DFT results

1. tetragonal Ba2YCu3O6 in P4/mmm: r2SCAN meta-GGA ΔHf -2.13 eV/atom
2. CrTl3Te3 in P63/m: r2SCAN meta-GGA ΔHf -0.34 eV/atom
3. CdBiTlTe3 in P-3m1: r²SCAN+rVV10 ΔHf -0.37 eV/atom
4. ordered Cs0.8K0.2Br in R-3m: r²SCAN+rVV10 ΔHf -2.02 eV/atom
5. Ti4SiSb2 in I4/mcm: DFT (PBE) ΔHf -0.63 eV/atom
6. Na2AgCd2O2F3 in P4/nmm: r2SCAN meta-GGA ΔHf -1.88 eV/atom
7. BiNiTa in Pmma: r2SCAN meta-GGA ΔHf -0.02 eV/atom
8. Ti2K2Sb2O in I4/mmm: r2SCAN meta-GGA ΔHf -1.23 eV/atom
9. TcCsH8 in P21: r2SCAN meta-GGA ΔHf -0.10 eV/atom
10. MoFe2Na2O5 in C2/m: r²SCAN+U ΔHf -1.72 eV/atom
11. NiCu4Li3O8 in C2/m: r2SCAN meta-GGA ΔHf -1.18 eV/atom
12. Ni5Fe4S8 in F-43m: r2SCAN meta-GGA ΔHf -0.48 eV/atom
13. HfPtBa2O6 in Fm-3m: HSEsol ΔHf -2.63 eV/atom
14. ordered K0.5Na0.5F in Pnma: r2SCAN meta-GGA ΔHf -2.89 eV/atom
15. Sr2Hg4TlSn in P4/mmm: r2SCAN meta-GGA ΔHf -0.43 eV/atom
16. PtNdGe in Imm2: DFT (PBE) ΔHf -1.06 eV/atom
17. Ga2Tb3 in I4/mcm: r2SCAN meta-GGA ΔHf -0.64 eV/atom
18. Ni3Ti5 in P63/mcm: r2SCAN meta-GGA ΔHf -0.28 eV/atom
19. Pb2ScTaO6 in R3: DFT (PBE) ΔHf -2.36 eV/atom
20. Bi2Pd2Ba13 in Immm: DFT (PBE) ΔHf -0.36 eV/atom
21. MnWO4 in C2/m: r²SCAN+rVV10 ΔHf -2.23 eV/atom; vs experimental value: MnWO4 (monoclinic, P2/c): formation enthalpy = -1305 kJ/mol (298 K)
22. PaLi7O6 in R3: r²SCAN+rVV10 ΔHf -2.51 eV/atom
23. Th2BaO2N2 in R-3m: r²SCAN+rVV10 ΔHf -2.65 eV/atom
24. iodine in I4/mmm: r²SCAN+D3 ΔHf 0.19 eV/atom